First-principles data

r²SCAN run on Re2TaB (space group Pnma, #62) finished: volume per atom = 13.1 Å3/atom
HSE06 run on HfO (space group P-62m, #189) finished: calculated electronic band gap = 0.15 eV
r²SCAN run on Zr2SiS2 (space group P4/nmm), spin-orbit: if heavy finished: line resistivity at 8 nm linewidth and 300 K (square cross-section, r2SCAN with any spin-orbit coupling correction) = 43.1 μΩ cm
r²SCAN run on SrMg2Si2O7 (space group C2/c) finished: net magnetization = 0.00 μB per atom
r2SCAN+rVV10 run on CuGa (space group P-6m2) finished: shear modulus = 46 GPa, Young modulus = 121 GPa
DD-r2SCANH run on TiCaO3 (space group Pna2_1, #33) finished: lowest direct band-to-band transition energy minus band gap in DD-r2SCANH = 0.07 eV
an optimally tuned hybrid (PBE-based) run on Tc6Cu3LiTe3S8 (space group R-3c, #167) finished: SR exact-exchange weight from optimal tuning = 25.1 %, ⟨r²⟩ − ⟨r⟩² of the Wannier function used for tuning = 3.71 Å²
r²SCAN run on (10-12)-oriented TaC surface (space group P6_3/mmc, #194) finished: electron work function = 4.17 eV; vs measured: TaC (Fm-3m): work function 3.8 eV